Calculated properties

formula & functional & remark & result \\
\hline
amorphous Fe$_{0.66}$Hf$_{0.16}$B$_{0.18}$ alloy & DFT-r2SCAN & a learned potential made the glass & density d 9.21 g/cm^3 \\
a-Si$_{0.67}$B$_{0.21}$Al$_{0.12}$O$_{1.835}$ & r²SCAN+rVV10 & a learned potential made the glass & volumetric mass density 2.221 g/cm^3; Young's modulus (Y) 64.982 GPa; mean number of nearest neighbours around a cation 3.806; average nearest-neighbor bond length 1.592 Å; energy of formation from the elements -2.894 eV per atom \\
a-Ta$_{0.74}$Te$_{0.26}$O$_{2.37}$ & r²SCAN+rVV10 & a learned potential made the glass & volumetric mass density 6.925 g/cm^3; Young's modulus (Y) 72.770 GPa; mean number of nearest neighbours around a cation 5.207; average nearest-neighbor bond length 1.952 Å; energy of formation from the elements -2.571 eV per atom \\
amorphous Fe70B18Mo12 & DFT-r2SCAN & a learned potential made the glass & density d 7.80 g/cm^3 \\
a-Si$_{0.91}$Mg$_{0.09}$O$_{1.91}$ & a learned potential & - & volumetric mass density 2.254 g/cm^3; number density of atoms 67.755 atoms/nm³; mean cation co-ordination number 4.035 \\
amorphous Co$_{0.55}$Zr$_{0.18}$Sc$_{0.05}$B$_{0.22}$ alloy & DFT-r2SCAN & a learned potential made the glass & density d 7.35 g/cm^3 \\
a-La$_{0.93}$Ti$_{0.07}$O$_{1.53}$ & r²SCAN+rVV10 & a learned potential made the glass & volumetric mass density 6.032 g/cm^3; Young's modulus (Y) 72.794 GPa; mean number of nearest neighbours around a cation 6.200; average nearest-neighbor bond length 2.414 Å; energy of formation from the elements -3.641 eV per atom \\
a-Hf$_{0.7}$Al$_{0.3}$O$_{1.85}$ & r²SCAN+rVV10 & a learned potential made the glass & volumetric mass density 8.041 g/cm^3; Young's modulus (Y) 161.353 GPa; mean number of nearest neighbours around a cation 5.870; average nearest-neighbor bond length 2.035 Å; energy of formation from the elements -3.590 eV per atom \\
amorphous aluminum strontium oxynitride (Sr/(Al+Sr) = 0.42, N/(N+O) = 0.42) & r²SCAN+rVV10 & a learned potential made the glass & volumetric mass density 3.786 g/cm^3; Young's modulus (Y) 99.494 GPa; mean number of nearest neighbours around a cation 4.875; average nearest-neighbor bond length 2.249 Å; energy of formation from the elements -2.328 eV per atom \\
amorphous silicon aluminum titanium oxynitride (Al/(Si+Al+Ti) = 0.12, Ti/(Si+Al+Ti) = 0.09, N/(N+O) = 0.37) & a learned potential & - & volumetric mass density 2.701 g/cm^3; number density of atoms 78.386 atoms/nm³; mean cation co-ordination number 4.076 \\
a-Zr$_{0.52}$La$_{0.48}$O$_{1.76}$ & r²SCAN+rVV10 & a learned potential made the glass & volumetric mass density 5.780 g/cm^3; Young's modulus (Y) 100.235 GPa; mean number of nearest neighbours around a cation 6.486; average nearest-neighbor bond length 2.297 Å; energy of formation from the elements -3.720 eV per atom \\
a-Ta$_{0.5}$Ti$_{0.35}$Bi$_{0.15}$O$_{2.175}$ & r²SCAN+rVV10 & a learned potential made the glass & density d 6.78 g/cm^3 \\
a-As$_{0.09}$Sb$_{0.19}$Se$_{0.72}$ & r²SCAN+rVV10 & a learned potential made the glass & density d 4.79 g/cm^3 \\
amorphous Fe89Hf11 & DFT-r2SCAN & a learned potential made the glass & volumetric mass density 8.842 g/cm^3; average CN 12.61; average nearest-neighbor bond length 2.651 Å; energy of formation from the elements 0.072 eV per atom \\
a-Sn$_{0.71}$Al$_{0.29}$O$_{1.855}$ & r²SCAN+rVV10 & a learned potential made the glass & density d 5.84 g/cm^3 \\
a-Ge$_{0.14}$Si$_{0.18}$Se$_{0.68}$ & a learned potential & - & volumetric mass density 3.388 g/cm^3; number density of atoms 29.603 atoms/nm³; mean coordination number (MCN) 2.636 \\
amorphous silicon zirconium aluminum oxynitride (Zr/(Si+Zr+Al) = 0.24, Al/(Si+Zr+Al) = 0.2, N/(N+O) = 0.5) & r²SCAN+rVV10 & a learned potential made the glass & density d 3.66 g/cm^3 \\
amorphous Sb42Ge23Te35 & r²SCAN+rVV10 & a learned potential made the glass & density d 5.83 g/cm^3 \\
a-Ge$_{0.06}$As$_{0.19}$Se$_{0.75}$ & r²SCAN+rVV10 & a learned potential made the glass & density d 4.33 g/cm^3 \\
a-In$_{0.09}$Ge$_{0.23}$Sb$_{0.05}$Se$_{0.63}$ & r²SCAN+rVV10 & a learned potential made the glass & volumetric mass density 4.674 g/cm^3; Young's modulus (Y) 21.157 GPa; average CN 2.833; average nearest-neighbor bond length 2.493 Å; energy of formation from the elements -0.277 eV per atom \\
a-Ge$_{0.21}$S$_{0.79}$ & r²SCAN+rVV10 & a learned potential made the glass & density d 2.44 g/cm^3 \\
a-Ge$_{0.14}$Te$_{0.11}$Se$_{0.75}$ & r²SCAN+rVV10 & a learned potential made the glass & volumetric mass density 4.422 g/cm^3; Young's modulus (Y) 14.548 GPa; average CN 2.297; average nearest-neighbor bond length 2.416 Å; energy of formation from the elements -0.034 eV per atom \\
a-In$_{0.09}$Ge$_{0.47}$Te$_{0.14}$S$_{0.3}$ & r²SCAN+rVV10 & a learned potential made the glass & volumetric mass density 4.682 g/cm^3; Young's modulus (Y) 38.793 GPa; average CN 3.197; average nearest-neighbor bond length 2.536 Å; energy of formation from the elements -0.113 eV per atom \\
amorphous silicon lanthanum oxynitride (La/(Si+La) = 0.06, N/(N+O) = 0.7) & r²SCAN+rVV10 & a learned potential made the glass & volumetric mass density 3.127 g/cm^3; Young's modulus (Y) 176.770 GPa; mean number of nearest neighbours around a cation 4.181; average nearest-neighbor bond length 1.810 Å; energy of formation from the elements -1.610 eV per atom \\